LDA gives Cu3Si2GeP6 (No. 5) a density of states N(E) averaged over approximately EF ± 0.4 eV of 0.323 states/eV per atom.
r²SCAN gives Ni3CoTi4 (No. 8) (Cm ordering, 50% unlike pairs) a density of states N(E) averaged over approximately EF ± 0.4 eV of 0.731 states/eV per atom.
r²SCAN predicts that BiPb4SbBr2 (No. 2) has a density of states N(E) averaged over approximately EF ± 0.4 eV of 0.233 states/eV per atom and an energy relative to the ordered P2/m structure of 70.15 meV/atom.
PBEsol gives Cu2GeSe3 (No. 8) a density of states N(E) averaged over approximately EF ± 0.4 eV of 0.400 states/eV per atom.
r2SCAN-L gives MoNb2O6 (No. 163) a density of states N(E) averaged over approximately EF ± 0.4 eV of 0.620 states/eV per atom.
HSE06 gives Nb2WTaSi4P4 (No. 107) a density of states N(E) averaged over approximately EF ± 0.4 eV of 0.170 states/eV per atom.
N12 gives CuCo2Ca2 (No. 71) (↑↑↓ spin order) a density of states N(E) averaged over approximately EF ± 0.4 eV of 0.986 states/eV per atom, a spin polarisation of the electronic states near the Fermi level of -12.16 %, a largest atomic spin magnetic moment of 0.946 Bohr magnetons and a total energy relative to the calculation initialised with parallel magnetic moments of -7.155 meV per Co atom.
HSE06 gives Al8Cu3Ti (No. 21) (under 12 GPa pressure) a density of states N(E) averaged over approximately EF ± 0.4 eV of 0.261 states/eV per atom.